Computed values

oxygen-vacancy–nitrogen complex near the amorphous SiO₂/amorphous InGaZnO₄ interface (model no. 2), at a depth of 0.5 Å in amorphous SiO₂ from interface 2 by r2SCAN (remark: one site in one model; the same calculation in HSE06 missed its lab check) => +2/0 CTL referenced to the VBM of amorphous InGaZnO₄ 0.78 eV
O vacancy with added Se near the amorphous Al₂O₃/amorphous InGaZnO₄ interface, at a depth of 0.6 Å in amorphous Al₂O₃ from interface 1 by TASK (remark: one site in one model; includes a wider rearrangement of the stack; the same calculation in HSE06 missed its lab check) => +2/0 CTL referenced to the VBM of amorphous InGaZnO₄ 1.23 eV